| compound | case | theory | remark | result |
|---|---|---|---|---|
| gaseous Cu(OAc)⁻ | doublet, rearranged, anion of: (acetato)copper | ωB97X-D3(BJ) | - | shortest Cu–O distance 1.943 angstrom |
| gaseous Cu(tfac)2 | tfac: trifluoroacetylacetonato | PBE0-D3(BJ) | - | minimum Cu-O distance from the central atom to a ligand 1.909 angstrom; maximum Cu-O distance between the central atom and its ligands 1.912 angstrom; IAO charge on the central Cu 1.29 e; Bader charge of the central Cu atom 1.27 e |
| gaseous Cu(hfac)2(C2H4) | hfac: hexafluoroacetylacetonato | PBE0-D3(BJ) | - | minimum Cu-O distance from the central atom to a ligand 1.922 angstrom; maximum Cu-O distance between the central atom and its ligands 1.926 angstrom; r(Cu-C) between the central atom and the ligand 2.869 angstrom; IAO charge on the central Cu 1.31 e; Bader charge of the central Cu atom 1.28 e |
| gaseous Cu(acac)⁻ | doublet, anion of: (acetylacetonato)copper | ωB97X-D3(BJ) | - | shortest Cu–O bond length (central atom to ligand) 2.105 angstrom; longest Cu–O distance from the central atom to a ligand 2.114 angstrom; angle subtended at Cu by two O atoms 90 deg |
| gaseous Cu(mmp) | mmp: 1-methoxy-2-methyl-2-propoxo | PBE0-D3(BJ) | - | minimum Cu-O distance from the central atom to a ligand 1.822 angstrom; maximum Cu-O distance between the central atom and its ligands 2.271 angstrom; IAO charge on the central Cu 0.64 e; Bader charge of the central Cu atom 0.61 e |
| gaseous Cu(hfac)(NMe3) | hfac: hexafluoroacetylacetonato | PBE0-D3(BJ) | - | minimum Cu-O distance from the central atom to a ligand 1.865 angstrom; maximum Cu-O distance between the central atom and its ligands 2.200 angstrom; r(Cu-N) between the central atom and the ligand 1.943 angstrom; IAO charge on the central Cu 0.65 e; Bader charge of the central Cu atom 0.66 e |
| gaseous Cu(acac)2⁺ | triplet, cation of: bis(acetylacetonato)copper | ωB97X-D3(BJ) | a ground state's spin is unsure | shortest Cu–O bond length (central atom to ligand) 1.860 angstrom; longest Cu–O distance from the central atom to a ligand 2.020 angstrom; smallest ∠(O–Cu–O) 87 deg; maximum O–Cu–O valence angle 175 deg |